* TlCoCl3 (R-3c): HSE06 magnetic moment per atom 0.00 μB/atom
* TbMnWO6 (P1): r2SCAN+U (remark: 4f moments left out) magnetic moment per atom 0.00 μB/atom
* LiAlSi (F-43m): r²SCAN magnetic moment per atom 0.00 μB/atom
* Ti2OsCu3Al2 (Pn-3m): GGA-PBE magnetic moment per atom 0.00 μB/atom
* AlCrO3(AsO4) (P1): r2SCAN+U magnetic moment per atom 0.00 μB/atom
* RbNa2P (Fm-3m): r²SCAN magnetic moment per atom 0.00 μB/atom
* half-Heusler HfIrAs (F-43m): r²SCAN magnetic moment per atom 0.00 μB/atom
* double perovskite Nd2CoMnO6: r2SCAN+U (remark: 4f moments left out) magnetic moment per atom 0.60 μB/atom